harmonic transition-state theory on optB88-vdW//rev-vdW-DF2 gives the reaction Al(CH$_3$)$_3$Cl* + RuCl(CO)$_3$* → Ru(CH$_3$)Cl(CO)$_3$* + Al(CH$_3$)$_2$Cl* on the Al-terminated RuAl(100) surface (remark: the same calculation in rev-vdW-DF2 missed its lab check on barriers) a log10 of the backward rate constant in s⁻¹ (300 °C, per site at unit coverages) of 8.0.

DD-RSH-CAM predicts that Cu at the Si position in zincblende GeSi (remark: less sure for a partly filled d or f shell; a lower state may be missing; a charge may not be stable; this method missed its lab check) has a transition level above valence band (+1/0) of 0.07 eV and a transition level below conduction band (+1/0) of 0.94 eV.